Computed values

crystal, space group, case, theory, remark, result
amorphous InGaZnO_x (In/Ga/Zn molar ratio 2/1/3), -, "Zn atom (bonded to 4 O; 3.35 Å from the defect) at interstitial H (charge -1; as H on metal; nearest metals Zn at 1.6 Å, Zn at 1.7 Å, In at 2.9 Å, In at 3.1 Å and Zn at 3.3 Å)", LAK on r2SCAN geometries, such values missed their lab check; a learned potential made the glass; usually not the lowest form at this charge, ⁶⁷Zn C_Q 35.8 MHz
interstitial hydrogen in amorphous InGaZnO₄ quenched at 270 K/ps, -, "168-atom supercell, sample 4, EF at the CBM, referenced to ½H₂", HSE06 (relaxed in HSE06), a learned potential made the glass; not checked against measurements; includes a lasting rearrangement of the glass, formation energy of a hydroxyl with two nearby trapped electrons at the most stable site in charge state -1 -0.61 eV
substitutional Br atom in the top layer of Ti(0001), -, optimized geometry has Br off its nominal site, rev-vdW-DF2, "magnetic, but relaxed without spin; metastable, as the impurity lies lower away from the site", height of Br relative to the top atomic plane of the clean surface 1.84 Å; off-center displacement of Br 2.31 Å; r(Br–nearest Ti) 2.61 Å; q_Bader(Br) -0.71 e; max. host atom displacement 0.14 Å
amorphous SiO2 with 4.1 OH per nm², -, "reaction [C2F3O2]* + Ru(EtCp)2 → EtCp* + [C2F3O2]Ru(EtCp) (Ru(EtCp)2 = bis(ethylcyclopentadienyl)ruthenium) at a full inhibitor layer of CF3COOH (bound by CF3COOH + OH* → C2O2F3* + H2O; 3.4 per nm²), less one molecule per cell,, 1.45 nm² cell", rev-vdW-DF2//r2SCAN+rVV10, not checked against measurements; one patch of a glass that a learned potential made; the by-product is still bonded; the slab has a lower form, reaction energy ΔEr from isolated reactants to the intermediate before by-product release 1.62 eV
"atomic Cl adsorbed on zinc-blende ZnS(110), with one H2S for each top Zn, a third of them split into SH and H", -, adsorbate loading of 0.82 per nm², r2SCAN+rVV10, "the surface is metastable, as it has a lower form; at best metastable, as a reacted form is lower in r2SCAN+rVV10", sum of the net atomic Bader charges over the adsorbate -0.43 e; vacuum level shift upon adsorption 0.36 eV; absolute value of the Hirshfeld magnetic moment on the adsorbate 0.43 Bohr magnetons
6-atom Al cluster on the TiN(111) surface terminated with a monolayer of O substituting for the next N layer, -, lowest-energy structure lying parallel to the surface, r2SCAN+rVV10, an idealized termination; the flat form isn't level, "min. d(Al–Al), intracluster 2.46 Å; min. distance to a surface oxygen atom 1.82 Å; net Hirshfeld spin moment of the cluster 0.0 Bohr magnetons; adhesion energy of the cluster to the support, without cluster relaxation energy (positive = attractive) 12.05 eV"
gas-phase reaction PH2(SMe) → PH2 + SMe, -, -, r2SCAN-D4//PBE0-D3(BJ), not checked against measurements, bond strength as the dissociation enthalpy at T = 298 K 255.5 kJ/mol
polar Pca2₁ phase of HfO₂ with 6.25 cat.% Ti, -, "Hf₃₀Ti₂O₆₄ SQS (one configuration), (001) film strained biaxially by -1%, collective polarization reversal, o-t-o path", PBEsol, not checked against measurements, "transition-state energy for polarization switching, relative to the initial polar state 83.8 meV per formula unit; energy of the polarization-reversed state with respect to the starting state, for a fixed dopant arrangement 2.0 meV per formula unit; ½ΔP on switching, c-axis component 58.2 μC cm⁻²"
MoO₂Cl₂* + Si* -> MoO₂Cl* + SiCl* step on the Si-terminated Mo₅Si₃(110) slab, -, -, harmonic transition-state theory on r2SCAN+rVV10//rev-vdW-DF2, the same calculation in rev-vdW-DF2 missed its lab check on barriers; a lower minimum lies just before the saddle, "log10 of the forward rate constant in s⁻¹ at 200 °C, per site at unit coverages 7.0; log10 of the forward rate constant in s⁻¹ at 300 °C, per site at unit coverages 8.3; log10 of the forward rate constant in s⁻¹ at 400 °C, per site at unit coverages 9.1"
"ZrO₂:La (Pca2₁, 6.25% cation-site substitution, 1.56% of O sites vacant for charge balance)", -, "biaxially strained (-1%) (111) film, one Zr₃₀La₂O₆₃ special quasi-random supercell, monodomain state, direction 1 the long axis and direction 3 the polar axis, with P measured from fluorite", LDA, not checked against measurements, piezoelectric tensor element e33 -2.05 C/m2; piezoelectric tensor element e31 -0.90 C/m2; piezoelectric tensor element e32 -1.75 C/m2; piezoelectric tensor element e15 -0.15 C/m2; piezoelectric tensor element e24 0.77 C/m2
gas-phase dissociative attachment (e + Cu(OH) → OH + Cu⁻), -, -, ωB97M-V//ωB97X-D3(BJ), not checked against measurements, thermodynamic threshold (T = 0 K) 2.06 eV
"strained Si(001)-2x1:H (+1.5% in-plane, negative for compression)", -, "reaction H* + H* → H2(g) (recombinative desorption) at the two atoms of one dimer (Si-H and Si-H), surface supercell of 2.44 nm²", transition-state theory on rev-vdW-DF2//r2SCAN+rVV10, r2SCAN+rVV10 missed its lab check on barriers, "decadic logarithm of the kinetic constant for passing over the barrier, k in s⁻¹, at 400 °C -4.9; decadic logarithm of the kinetic constant for passing over the barrier, k in s⁻¹, at 600 °C -0.7; decadic logarithm of the kinetic constant for passing over the barrier, k in s⁻¹, at 800 °C 2.0; decadic logarithm of the kinetic constant for passing over the barrier, k in s⁻¹, at 1000 °C 3.8"
wurtzite Al₀.₈₃Sc₀.₁₇N alloyed with La at 8.33% of the cation sites, -, "zero pressure, one Al₃₆Sc₈La₄N₄₈ SQS", PBEsol, the same calculation in r2SCAN+rVV10 missed its lab check, optical dielectric constant normal to the c-axis 5.57; optical dielectric constant along the c-axis 5.76
interstitial H near the interface of monoclinic HfO2(001) on amorphous SiO2, -, "0.6 Å into the monoclinic HfO2 from interface 2, bonded to 1 O at charge +2, bonded to 1 Hf + 1 Si at charge -1, Fermi level at the VBM of monoclinic HfO2, against H2 molecules", r2SCAN, "one site in one model; a lower state of another sort isn't counted; the H stays a proton, with its electrons on the stack's own atoms; not checked against measurements", E^f (q = 0) 2.06 eV
"substrate-free ZrO₂ film 5 cation layers thick, cut parallel to the (1̄11) plane of the monoclinic P21/c crystal", -, "4 × (O → 2 F) per face per cell, cell area 44 Å²", one-shot HSE06 on r2SCAN+rVV10 orbitals and geometries, this method missed its lab check; the k-mesh can miss a band edge, mean bulk-based ionization potential (IP) of the top and bottom surfaces 10.49 eV
aqueous cleavage of the Ti-N bond of Ti(OOH)(OH)2-NHTi(OH)3 (a cluster model of titanium nitride in peroxide) by OH⁻, -, "hydrolysis reaction, 3 additional explicit waters, etchant concentration 1 mol/L", PBE0-D3(BJ)/SMD//B3LYP-D4, "this method missed its lab check; includes the metal's uptake of water; the metal may hold too few waters; forms with a further bridge, which can be much lower, were left out", "G_rel of the reactant complex (RC) at 25 °C, with the infinitely separated reactants set to zero -29.9 kJ/mol; transition-state Gibbs energy with respect to the separated reactants (Ti–N scission, 25 °C) -21.7 kJ/mol; Gibbs free energy of the product complex relative to the separated reactants at 25 °C -122.8 kJ/mol"
sp²-bonded a-BN, -, "one H2 molecule, energetically preferred site in one glass model, centered 2.85 Å from the nearest atom of the unperturbed network, closest approach H–B at 2.69 Å", rev-vdW-DF2 on r2SCAN+rVV10 geometries, "not checked against measurements; the glass is a bond-switching model; for the intact gas, which may also react with the glass", "dissolution energy (referenced to the free gas, negative if favorable) -0.15 eV"
free-standing rock-salt (Fm-3m) ZnO(110) slab with 9 cation layers, -, bare surfaces, r2SCAN+rVV10, not checked against measurements; the k-mesh can miss a band edge, ionization energy averaged over both surfaces 5.24 eV; E_vac − E_CBM averaged over both faces 4.76 eV; theoretical energy band gap (counting any surface states) 0.5 eV
dissociation step *CCHCHCO → *CHCHC + *CO on the (211) facet of Rh, -, -, optB88-vdW//rev-vdW-DF2, the same calculation in rev-vdW-DF2 missed its lab check, forward activation barrier from the adsorbed reactant 0.22 eV
"ZrO₂:Ge (polar orthorhombic, Pca2_1) with Ge on 6.25% of cation sites and 1.56% of O sites vacant, the vacancies uncompensated", -, "zero external stress, one special quasi-random Zr₃₀Ge₂O₆₃ cell, domain-wall-free switching with interchange of the spacer and polar layers", r2SCAN+rVV10, -, transition-state volume per cation 33.99 Å^3; theoretical energy band gap (at the transition state) 2.9 eV
3C polytype of SiC (F-43m) in which phosphorus substitutes for 0.926% of the carbon atoms (4.5×10²⁰ dopants per cm³), -, "ordered array of charge-neutral dopants, undoped r2SCAN cell parameters, dopant point group -43m", r2SCAN, not checked against measurements, mean NN distance dNN of P 2.146 Å; off-centre displacement of phosphorus 0.00 Å; mean radius R1 of the replaced atom's first coordination shell in the dopant-free host 1.887 Å
gaseous InH2(OSiMe3)⁻, -, "doublet, anion of: dihydrido(trimethylsiloxo)indium", ωB97X-D3(BJ), -, ZPE 3.415 eV
cyclo[CH(CH₂CH₃)CH₂CH₂CH₂CH₂]* + * → cyclo[C(CH₂CH₃)CH₂CH₂CH₂CH₂]* + H* over Co(0001), -, -, optB88-vdW//rev-vdW-DF2, not checked against measurements, ΔrE for separately adsorbed species 0.66 eV
monoclinic HfO2, P21/c, "interstitial Ag, in the lowest form on its migration path", HSE06, a rival form or path lies close; not checked against measurements, "lowest principal value of the elastic dipole tensor for q = +1, EF = E_VBM (positive = expansive) 8.6 eV; elastic dipole tensor, middle principal component, q = +1, EF at VBM, positive if the defect expands the lattice 15.8 eV; P1 in the +1 charge state for EF = Ev (elastic dipole principal values ordered P1 ≥ P2 ≥ P3, positive for dilatation of the crystal) 19.2 eV"